rhombohedral CuZrF6 (copper(II) hexafluorozirconate) [#148] by AM05 → magnetic moment 0.12 μB/atom